{"formula": "La3N2Sb", "sg": "P-3m1", "xc": "r²SCAN", "energy of formation [eV/atom]": -1.36}